Task: estimate the r2SCAN result for Ba2Ti6O11N2 (#8).
Answer: hydrostatic bulk modulus 140 GPa

Task: estimate the r2SCAN result for La5IrSn2 (Pbam).
Answer: permittivity at 633 nm (ε1) 1.5 and permittivity at 633 nm (ε2) 16